1. Ti2Co [I4/mcm], neutral Ti vacancy, 24-atom cell: r2SCAN meta-GGA (remark: doubtful: the result may have an error that comes from the set-up or the analysis) mean outward NN displacement Δr around the defect -0.035 Å